Task: estimate the r2SCAN result for S on O's site next to interstitial O in alpha-quartz SiO2 (P3221) (charge 0, C1 symmetry, atom: the defect's O, with 1 Si and 1 S as neighbours).
Answer: Si-O-S angle 107 °